| Crystal | Case | Theory | Remark | Log10 of the forward rate constant in s⁻¹ (200 °C) | Log10 of the forward rate constant in s⁻¹ (300 °C) | Log10 of the forward rate constant in s⁻¹ (400 °C) |
|---|---|---|---|---|---|---|
| the reaction SiH2I2* → SiHI2* + H* on Co/Si-terminated CoSi(100) precovered with 1.9 (Cp) per nm² | 1.56 nm² cell | harmonic transition-state theory on r²SCAN+rVV10//rev-vdW-DF2 | the same calculation in rev-vdW-DF2 missed its lab check on clean surfaces' barriers; it may split as it lands; the slab's lower magnetic state isn't used | 9.1 | 9.9 | 10.4 |